Simulation summary

| Crystal | Symmetry | System | Functional | Remark | Result | experimental value |
|---|---|---|---|---|---|---|
| AlGa$_{3}$Te$_{4}$ | Pm-3m | - | HSE06 hybrid DFT | - | volume per atom 24.9 A^3/atom | - |
| Li$_{2}$CaBr$_{4}$ | C2/m | - | r2SCAN meta-GGA | without LO-TO splitting | top zone-centre optical mode 354 cm-1 | - |
| GaAlP$_{2}$ | I-42d | biaxial ε$_{∥}$ = +3%, (001) plane | r2SCAN meta-GGA | - | E(ε) − E(0) 15.41 meV/atom; average in-plane stress (σ$_{xx}$ + σ$_{yy}$)/2 (tensile > 0) 3.960 GPa | - |
| LaYPt$_{2}$ | Amm2 | (001) in-plane biaxial strain of +1.6%, no out-of-plane cell relaxation | GGA-PBEsol | - | lowest optical phonon frequency at Γ (imaginary shown as negative) 63.31 cm-1 | - |
| Ta$_{2}$WVC$_{2}$ | Pm | - | PET-OMat-S (machine-learned potential) | - | enthalpy of formation -0.47 eV per atom | - |
| CsNa$_{2}$BN$_{2}$ | I4/mmm | - | GGA-PBEsol | without LO-TO splitting | top zone-centre optical mode 1638 cm-1 | - |
| Mg$_{3}$W$_{2}$N$_{6}$ | I4/mmm | - | OFR2 | - | D(E) averaged from about 0.4 eV below to about 0.4 eV above E$_{F}$ 0.075 states/eV per atom | - |
| Ag$_{2}$HgSnSe$_{2}$S$_{2}$ | C2 | - | HSE06 hybrid DFT | - | hole effective mass m$_{h}$* harmonically averaged over directions 0.274 mₑ; ΔE$_{mix}$ vs. I-42m Ag$_{2}$HgSnS$_{4}$ and I-42m Ag$_{2}$HgSnSe$_{4}$ 1.158 meV/atom | - |
| Hf$_{2}$ZrPtS$_{8}$ | C2/m | - | r2SCAN meta-GGA | doubtful | electron effective mass m* 0.43 mₑ | - |
| Ni$_{9}$InSb$_{2}$ | P-3m1 | - | r2SCAN meta-GGA | - | mass density 9.788 g/cm3; mean distance to the closest neighbouring atom 2.590 Å; a 5.219 Å; unit-cell parameter c 6.376 Å; average distance from In to its 12 nearest neighbors 2.615 Å; average distance from Sb to its 12 nearest neighbors 2.604 Å | - |
| rock-salt potassium fluoride | - | (111) in-plane biaxial strain of +1.6%, no out-of-plane cell relaxation | HSE06+BSE | - | E$_{b}$^exc of the direct-exciton ground state 1.726 eV; spectral position of the lowest-energy bright exciton 6.172 eV; n$_{BSE}$(589 nm) 1.475 | unstrained KF (Fm-3m): exciton binding energy 0.9 eV (tightly bound (Frenkel) exciton), refractive index 1.363 (at 589 nm) |
| TiGaB | P-6m2 | - | r2SCAN meta-GGA | - | stiffness matrix element C33 251.8 GPa; stiffness matrix element C44 127.9 GPa; ν$_{H}$ 0.235; polycrystalline longitudinal sound velocity 7.244 km/s; S-wave velocity of the polycrystalline material 4.262 km/s; Θ$_{D}$ (elastic) 611.4 K | - |
| VSeTe | P3m1 | - | PBEsol+DMFT | - | theoretical band gap 0.00 eV | - |
| Ir$_{2}$ZnSi | P4/mmm | - | HSE06 hybrid DFT | - | volume per atom 13.3 A^3/atom | - |
| Hg$_{2}$GeTe$_{4}$ | I-42m | - | rev-vdW-DF2 | without LO-TO splitting | top zone-centre optical mode 204 cm-1 | - |
| Ga4PAs2Sb | P-4m2 | - | PET-OMat-S (machine-learned potential) | - | enthalpy of formation -0.27 eV per atom | - |